First-principles data

With PBE+D4, we obtain for the beta-TeO3 (11-20) surface (7.6 Å thick film) (remark: doubtful: it includes the strain energy of another functional's geometry) a surface energy of 1.18 J/m2.
Calculations on the (110) surface of MgZnO2 (P4/mmm) (8.5 Å film) with LDA (remark: doubtful: it includes the strain energy of another functional's geometry) yield a surface energy of 1.07 J/m2.